A defect pair of an oxygen-on-nitrogen substitution and a carbon-on-boron substitution in h-boron nitride (#194) (at the experimental lattice parameters, charge state 0) was studied in DFT-r2SCAN (remark: such values missed their lab check), where its initial-state N 1s binding-energy shift from the perfect crystal (mean over 2 atoms 2.0 Å from the defect's centre) equals 0.78 eV, its initial-state N 1s binding-energy shift from the perfect crystal (mean over 2 atoms 2.5 Å from the defect's centre) equals 0.28 eV and its initial-state N 1s binding-energy shift from the perfect crystal (mean over 2 atoms 3.1 Å from the defect's centre) equals -0.03 eV.

Within RPBE on r2SCAN geometries, Bi interstitial in a-W36Si14N50 (initially placed in the largest voids and relaxed, averaged over sites) (remark: the same calculation in r2SCAN missed its lab check; a learned potential made the glass; an estimate, as the glass settled further at some sites; a lower path may be missing; the glass settled further at some sites; single hops understate the barrier to diffusion) is found to have a solution energy at the easiest hop's saddle (against bulk Bi) of 3.92 eV.

Within r2SCAN+rVV10//rev-vdW-DF2, the step MoF6* + B* → MoF5* + BF* on Mo(321) with a preadsorbed B coverage of 16.2 nm⁻² (1.11 nm² of surface per periodic cell) (remark: the same calculation in rev-vdW-DF2 missed its lab check on clean surfaces' barriers; the search may have missed a lower arrangement of the layer) is found to have an activation barrier from the separately adsorbed reactants of 1.30 eV.

P42/mnm SnO2 containing 5.7×10²⁰ Se atoms/cm³ in place of 1.04% of the O atoms (periodic neutral dopants, r2SCAN lattice of the undoped material, dopant site symmetry m, SOC not included) was studied in TASK on r2SCAN geometries (remark: not checked against measurements; another form is close in energy, and other methods may prefer it), where its band velocity relative to the undoped band's (corrected for the array's band folding, conduction band, at the level that one electron per dopant would reach) equals 0.99, its spectral weight kept by the unfolded band (conduction band, at the level that one electron per dopant would reach) equals 98 %, its share of the band on Se (conduction band, at the level that one electron per dopant would reach) equals 0.9 % and its share of the band on the replaced atom before doping (conduction band, at the level that one electron per dopant would reach) equals 0.5 %.